## Ru-Rh compound RuRh2 (#164), (11-20)-oriented surface, 5.3 Å thick
HSE results
computed energy gap: 0.0 eV

## CsCuAs (cesium copper arsenide) (#12), (010)-oriented surface, 6.2 Å thick
GGA-PBEsol results
remark: doubtful: the gap is so narrow that the bands may be crossed or inverted
computed energy gap: 0.0 eV

## Ba-Sr-Pd-Ga compound BaSrPdGa (#160), (11-20)-oriented surface, 8.9 Å thick
N12-SX results
computed energy gap: 0.0 eV

## Ru-Rh compound RuRh3 (#194), (0001)-oriented surface, 4.3 Å thick
HISS results
computed energy gap: 0.0 eV

## Au5Sn2Sb2 (gold tin antimonide) (#12), (010)-oriented surface, 4.4 Å thick
r²SCAN results
computed energy gap: 0.0 eV

## Lu2O3 (R-3c), (0001) surface, 4.9 Å film
HSE results
computed energy gap: 3.1 eV
measured: bulk Lu2O3 (Ia-3): band gap 5.5 eV

## Cr-Ir compound CrIr3 (#59), (001)-oriented surface, 9.3 Å thick
HSE results
computed energy gap: 0.0 eV

## Hf6CuAs2 (P-62m), (10-10) surface, 19.0 Å film
GGA-PBEsol results
computed energy gap: 0.0 eV

## Ge3Sn4Si (I-42m)
WC results
computed energy gap: 0.0 eV

## Mn-Ni-Cd compound MnNiCd6 (#123)
GGA-PBEsol results
computed energy gap: 0.0 eV

## rock salt PbPo
HSE results
computed energy gap: 0.7 eV

## In3AlSb4 (indium aluminum antimonide) (#42)
HSE results
computed energy gap: 0.7 eV

## PdCo3SiGe3(010) slab (#8), 7.1 Å thick
GGA-PBEsol results
computed energy gap: 0.0 eV

## Mg4VO5 (magnesium vanadium oxide) (#87), (001)-oriented surface, 4.2 Å thick
N12-SX results
remark: not the ground state
computed energy gap: 1.3 eV

## Au-In-Bi compound AuInBi (#156), (11-20)-oriented surface, 9.4 Å thick
r²SCAN results
computed energy gap: 0.0 eV

## SiSe (#36)
HISS results
computed energy gap: 1.3 eV